DFT results

hexagonal iron germanide; r²SCAN; net magnetic moment μ: 1.01 μ_B/atom; vs experiment: FeGe (B20, P213): saturation moment per atom 0.5 μB (bulk, field-saturated helimagnet)
Mn2YGeSi (I4mm), (100) face, 5.8 Å film; r²SCAN; net magnetic moment μ: 1.30 μ_B/atom
intermetallic Gd3Pd3Cd2Sn (Amm2); GGA-PBEsol; net magnetic moment μ: 2.40 μ_B/atom
gadolinium palladium silicide (GdPd2Si) (Pnma), (100) face, 11.0 Å film; HISS; net magnetic moment μ: 1.84 μ_B/atom
intermetallic Zr2Sn2FeCo (P42_12); mBEEF; net magnetic moment μ: 0.27 μ_B/atom
intermetallic Hf3MnIr2 (P4/mmm), (110) face, 4.6 Å film; HSE03; net magnetic moment μ: 0.51 μ_B/atom
intermetallic CoPd2 (C2/m), (100) face, 19.4 Å film; HSE; net magnetic moment μ: 0.95 μ_B/atom
SmTl (Pm-3m), (110) surface, 13.7 Å film; GGA-PBEsol; net magnetic moment μ: 3.01 μ_B/atom